| Formula | Space group | Case | Theory | Remark | Result |
|---|---|---|---|---|---|
| HfV2H4 | #88 | - | PBEsol | - | N(E) within ~0.4 eV of E_F 0.494 states/eV per atom |
| TaW2SnS8 | #44 | neutral point defect Li_{i}, 24-site supercell | LDA | doubtful: the cells may differ in a second way, such as a distortion that only some of them made, so their differences needn't come from the stated change | N(E) within ~0.4 eV of E_F 0.222 states/eV per atom |
| Co2AgCu4 | #160 | point defect Au_{Co} (site 1 of 2), x_Au = 25% | PBEsol | - | N(E) within ~0.4 eV of E_F 0.644 states/eV per atom; spin polarization near the Fermi level -50.90 %; net μ_spin per cell 4.828 μ_B; maximum atom-resolved spin moment 1.650 μ_B |
| YRhPdIn | #216 | neutral point defect Va_{Pd}, 32-site supercell | PBEsol | - | N(E) within ~0.4 eV of E_F 0.599 states/eV per atom |
| MgCu6Al | P-6m2 | - | PBEsol | - | N(E) within ~0.4 eV of E_F 0.297 states/eV per atom |
| Ca3ZnAl3Ge2 | #189 | - | optB86b-vdW | - | N(E) within ~0.4 eV of E_F 0.321 states/eV per atom |
| Ti2MnTe6 | P-3m1 | - | BEEF-vdW | - | N(E) within ~0.4 eV of E_F 0.620 states/eV per atom; spin polarization near the Fermi level 2.36 %; maximum atom-resolved spin moment 3.120 μ_B |
| YRh6Si4 | #187 | neutral point defect Va_{Rh} (4-fold site), 33-site supercell | HSE06 | - | N(E) within ~0.4 eV of E_F 0.264 states/eV per atom |
| Al3Se4 | C2/m | - | LDA | - | N(E) within ~0.4 eV of E_F 0.188 states/eV per atom |
| Nb6Mo5Ge | C2/m | Ta substituting for Mo (site 3 of 3), 1 in 10 | r2SCAN | - | N(E) within ~0.4 eV of E_F 0.626 states/eV per atom |
| Ca6Al2O | C2/m | N substituting for O, 1 in 4 | HISS | - | N(E) within ~0.4 eV of E_F 0.548 states/eV per atom |
| MgMoIr2 | #123 | point defect Pd_{Ir}, site fraction 1/16 | HSE06 | - | N(E) within ~0.4 eV of E_F 0.397 states/eV per atom |
| LaRh4Sn6 | #121 | point defect In_{Sn} (site 1 of 2), site fraction 1/18 | r2SCAN | - | N(E) within ~0.4 eV of E_F 0.371 states/eV per atom |
| Mg4AuZn3 | R-3m | Pd substituting for Au, 1 in 4 | r2SCAN | - | N(E) within ~0.4 eV of E_F 0.286 states/eV per atom |
| Ni | - | point defect W_{Ni}, site fraction 1/27 | LDA | doubtful | N(E) within ~0.4 eV of E_F 1.556 states/eV per atom; net μ_spin per cell 10.95 μ_B |
| Ba2Al7Ge | #115 | point defect Sn_{Al} (site 3 of 5), site fraction 1/28 | HISS | - | N(E) within ~0.4 eV of E_F 0.209 states/eV per atom |
| Ca2Ni3GaSi4 | #115 | point defect Hf_{Ca}, site fraction 1/8 | HSE06 | - | N(E) within ~0.4 eV of E_F 0.274 states/eV per atom |
| Y5Co2Pt | Fmmm | Fe substituting for Co, 1 in 8 | BLYP | - | N(E) within ~0.4 eV of E_F 0.926 states/eV per atom |
| MgTi2C | #166 | neutral point defect Mg_{Ti}, 28-site supercell | HSE06 | - | N(E) within ~0.4 eV of E_F 0.375 states/eV per atom |
| Si2CGe | #25 | - | HISS | - | N(E) within ~0.4 eV of E_F 0.033 states/eV per atom |
| NbMo7 | #166 | - | LDA | - | N(E) within ~0.4 eV of E_F 0.570 states/eV per atom |
| TaNbW6 | #65 | neutral point defect Nb_{Ta}, 32-site supercell | r2SCAN | - | N(E) within ~0.4 eV of E_F 0.397 states/eV per atom |
| HfRh2Co | P4/mmm | neutral Rh-on-Hf antisite, 32-atom cell | rMS-RPBEl | - | N(E) within ~0.4 eV of E_F 0.837 states/eV per atom; spin polarization near the Fermi level -23.24 %; net μ_spin per cell 20.64 μ_B; maximum atom-resolved spin moment 2.064 μ_B |
| Ti5As3 | #193 | neutral point defect Va_{As}, 32-site supercell | PBEsol | - | N(E) within ~0.4 eV of E_F 0.917 states/eV per atom |